{"formula": "Fe2Ni3Co", "sg": "P2/m", "xc": "optB88-vdW", "magnetization M [μB/atom]": 1.43}
{"formula": "ScCo2Sn", "sg": "Fm-3m", "case": "at 15 GPa", "xc": "r2SCAN meta-GGA", "magnetization M [μB/atom]": 0.26, "observed": "ScCo2Sn (Fm-3m) at ambient pressure: saturation moment per atom = 0.255 μB (at 4.2 or 5 K)"}
{"formula": "IrRb4O4", "sg": "C2/m", "xc": "r2SCAN+rVV10", "magnetization M [μB/atom]": 0.33}
{"formula": "PdNiCa2", "sg": "Fm-3m", "case": "cell parameters taken from Ca2PtPd", "xc": "r2SCAN meta-GGA", "remark": "doubtful", "magnetization M [μB/atom]": 0.00}
{"formula": "SnV3O8", "sg": "Immm", "xc": "r2SCAN meta-GGA", "magnetization M [μB/atom]": 0.25}
{"formula": "CuAu2Ti", "sg": "P4mm", "xc": "HSE06 hybrid DFT", "magnetization M [μB/atom]": 0.30}
{"formula": "MoCuO4-III", "case": "-4.5% (010) biaxial strain, out-of-plane dimension fixed", "xc": "DFT-LDA", "remark": "not the ground state", "magnetization M [μB/atom]": 0.00}
{"formula": "NiScLiGe", "sg": "F-43m", "case": "cell parameters taken from LiScNiSi", "xc": "WC", "magnetization M [μB/atom]": 0.00}
{"formula": "stannite-type InMn2CuSe4", "sg": "I-42m", "case": "-2.25% (001) biaxial strain, out-of-plane dimension fixed", "xc": "r2SCAN+rVV10", "magnetization M [μB/atom]": 0.00}
{"formula": "Al2PdIr2FeTi2", "sg": "P-4m2", "xc": "HSE12s", "magnetization M [μB/atom]": 0.28}
{"formula": "VCoO3", "sg": "R-3", "xc": "SCAN+rVV10", "magnetization M [μB/atom]": 0.49}
{"formula": "PdCoSi", "sg": "F-43m", "case": "cell parameters taken from IrPdSi", "xc": "r2SCAN meta-GGA", "magnetization M [μB/atom]": 0.11}